[optB88-vdW//rev-vdW-DF2] 1,5-cyclooctadiene* + O* → cyclo[CCH₂CH₂CHCHCH₂CH₂CH]* + OH* over Ir(100), cod: 1,5-cyclooctadiene (remark: not checked against measurements): surface reaction energy ΔE, each adsorbate in its own cell = -0.14 eV
[LDA] wurtzite GaN with Li on 16.7% of the cation sites and Ta on 16.7% of the cation sites, stress-free, one quasi-random Ga32Li8Ta8N48 cell, single domain (remark: the same calculation in r2SCAN+rVV10 missed its lab check; the gap is narrow, which makes responses unsure): 31 component of the piezoelectric strain tensor d = -4.1 pm/V, 15 component of the piezoelectric strain tensor d = -3.9 pm/V
[r2SCAN+rVV10] a-InGaZnO₄, bare surface, band of the antisymmetric C-H stretch of CH3 bonded to two Zn (the lower in wavenumber of 2 such; one mode per cell) at the reacting site after the step AlMe2* → AlMe* + Me* (earlier: AlMe3 monomer dissociates at its bond to Me), simulation cell of 1.2 nm² (remark: not checked against measurements; one small patch, and a learned potential made the glass; the product may have lower forms): IR intensity per cell with the field normal to the surface = 0.0 km/mol
[HSE06 on r2SCAN geometries] a-GaZnO (Ga:Zn = 1:1), Zn atom (bonded to 4 O; 3.96 Å from the defect) at an O vacancy holding one H (charge +1; as H on metal; the missing O was bonded to 2 Ga and 2 Zn; nearest metals Ga at 1.8 Å, Ga at 2.1 Å, Zn at 2.4 Å, Zn at 2.4 Å and Zn at 3.5 Å) (remark: such values missed their lab check; a learned potential made the glass): zinc-67 quadrupolar coupling C_Q = 14.0 MHz
[r²SCAN] a-GaZnO (Ga:Zn = 1:2), O atom (bonded to 1 Ga and 2 Zn; 3.11 Å from the defect) at an O vacancy (charge 0; the missing O was bonded to 1 Ga and 2 Zn; nearest metals Zn at 1.6 Å, Zn at 1.6 Å, Ga at 1.6 Å, Zn at 3.3 Å and Zn at 3.4 Å) (remark: not checked against measurements; a learned potential made the glass; with the core hole its sign may differ): initial-state O 1s core-level binding energy shift relative to the O average in the defect-free film = -0.63 eV, ΔE_B(O 1s, initial state) with respect to the same site in the defect-free cell = -0.02 eV
[RPBE] cubic PtAl₂ in Fm-3m, #225, fluorite phase, relaxed tensile test along [100], constant confining pressure of 4 GPa, σ and ε referenced to the hydrostatically compressed crystal (remark: not checked against measurements; in r2SCAN an instability sets in before the peak): ideal tensile strength (first maximum of the true stress) = 36.7 GPa, nominal tensile strain at the stress maximum = 55 %
[LAK on r2SCAN geometries] a-InZnO (In:Zn = 1:1), H atom (neighbours Zn at 1.68 Å (which has 3 O), In at 2.04 Å (5 O); nearest O at 2.72 and 2.87 Å) at an O vacancy holding one H (charge 0; as H on metal; the missing O was bonded to 2 In and 1 Zn; nearest metals Zn at 1.9 Å, In at 2.1 Å, In at 2.9 Å, In at 3.2 Å and In at 3.4 Å) (remark: not checked against measurements; a learned potential made the glass; it may ionize in a larger cell; this form is never the stable one in HSE06): ¹H isotropic hyperfine coupling constant = 53 MHz, principal ¹H hyperfine coupling constant of least magnitude = 49.9 MHz, ¹H hyperfine coupling tensor principal component (intermediate in magnitude) = 50.1 MHz, principal hyperfine parameter A_ii of ¹H (largest in magnitude) = 59.1 MHz
[r2SCAN on HSE06 geometries] alpha-Al₂O₃, carbon dopant on an oxygen site neighboring a gallium dopant on an aluminum site (C_O–Ga_Al), charge +3, spin 1/2, about C1 symmetry, nucleus: C with 2 O at 1.40 to 1.42 Å, 1 Ga at 2.12 Å and 1 Al at 2.16 Å, part of the defect and with the most spin (remark: in a test radical the isotropic part was over 25% off the all-electron value): carbon-13 contact hyperfine coupling = 152 MHz, dipolar ¹³C hyperfine coupling constant T (A∥ = a_iso + 2T) = 71.9 MHz
[rev-vdW-DF2] the reaction Cu(Me-amd)* + H* → Cu* + HMe-amd* on Al/Cu-terminated η2-CuAl(001) (axes b < c < a), HMe-amd: N,N'-dimethylacetamidine, Me-amd: N,N'-dimethylacetamidinate (remark: the saddle is only one stage's, and another may be higher; DFT didn't follow the whole path): Cu-N bond length in the transition state (breaking bond) = 2.35 Å, forming N-H bond distance at the TS = 1.08 Å, magnitude of the TS imaginary frequency with the slab atoms held fixed = 60 cm^-1, net Bader charge on the adsorbate in the activated complex = -0.88 e, E_ZPE(TS) − E_ZPE(IS) = 0.08 eV
[binary-encounter-Bethe (BEB) theory on Hartree-Fock orbitals with an ωB97M-V threshold] gaseous In(NMe3), name: (trimethylamine)indium (remark: this method missed its lab check): σ_max (total electron-impact ionization) = 15.8 Å²
[r²SCAN] zincblende AlAs, carbon dopant on an arsenic site neighboring an arsenic vacancy (C_As–V_As), charge +2, atom: Al with 1 C at 1.95 Å and 2 As at 2.46 Å, 1.9 Å from the defect: QTAIM atomic charge of Al in the ground state = 1.99 e, change in Al Bader charge relative to the perfect crystal = 0.00 e
[r2SCAN-D4/SMD//B3LYP-D4] B-O bond-breaking reaction in wet etching of borosilicate glass (modeled as a B(OH)₂-OSi(OH)₃ cluster) by aqueous HF, etchant 1 mol dm⁻³, 1 additional explicit solvent water, associative mechanism (remark: this method missed its lab check): ΔG(separated reactants → adduct IM3) at 25 °C = 34.7 kJ mol⁻¹, ΔG_PC relative to isolated reactants (T = 25 °C) = 8.1 kJ mol⁻¹